- LaIr2Si2 (space group I4/mmm, no. 139): r2SCAN ΔH_f -1.12 eV/atom
- Sn4WO11 (space group P-1, no. 2), temperature: 300: Boltzmann equation in r²SCAN directionally averaged lattice thermal conductivity κ_L at 300 K from the r2SCAN phonon BTE 13.91 W/m-K, r2SCAN phonon thermal conductivity κ_ph in the direction of poorest heat conduction at 300 K 9.20 W/m-K, κ_L anisotropy (max/min) at 300 K from the r²SCAN phonon BTE 1.89, mean ratio of phonon line width to phonon frequency at 300 K (DFT-BTE, r2SCAN) 0.88 %, ratio of coherence conductivity κ_c to total lattice thermal conductivity κ_L at 300 K (BTE with the r2SCAN functional) 3.18 %
- MgCo2O4 (space group P4122): r2SCAN (remark: without scattering by spins) lattice thermal conductivity along the a axis at 300 K from the Boltzmann transport equation with r2SCAN 30.45 W/m-K, lattice thermal conductivity along the b axis at 300 K (BTE, r2SCAN) 30.45 W/m-K, c-axis lattice thermal conductivity at 300 K from the Boltzmann transport equation with r2SCAN 32.07 W/m-K, lattice contribution to the thermal conductivity at 300 K (directional average, single isotope per element, r2SCAN + BTE) 31.20 W/m-K, maximum directional lattice thermal conductivity at 300 K from the Boltzmann transport equation with r2SCAN 32.07 W/m-K
- pyrochlore gadolinium zirconate: r2SCAN volume per atom 13.4 Å³ per atom
- LaBi2 (space group Cmce): r²SCAN+rVV10 magnetic moment 0.00 μB per atom
- heazlewoodite (trinickel disulphide), treated as non-magnetic: r2SCAN density ρ 6.08 g cm⁻³, cohesive energy 4.38 eV/atom, Fermi-level density of states 0.406 per eV per atom [experiment: Ni3S2 (R32): cohesive energy = 4.3 eV per atom; Ni3S2 (heazlewoodite, R32): density = 5.82 g/cm³ (directly measured, natural mineral)]
- CaHgPo2 (space group R-3m, no. 166): r²SCAN+rVV10 volume per atom 32.8 Å³ per atom
- Pd3Au2Cd (space group P-3m1, no. 164): r2SCAN room-temperature resistivity 3.8 micro-ohm cm